{"compound": "InGaZnO4 (amorphous, low density, 5.24 g/cm³)", "system": "In atom (bonded to 5 O; 3.66 Å from the defect) at an O vacancy (charge 0; the missing O was bonded to 2 In and 2 Zn; nearest metals In at 1.5 Å, Zn at 2.3 Å, In at 2.3 Å, Zn at 3.3 Å and Ga at 3.4 Å)", "method": "HSE06 on r2SCAN geometries", "remark": "such values missed their lab check, which had only other elements; a learned potential made the glass", "quadrupole coupling C_Q of ¹¹⁵In [MHz]": 194}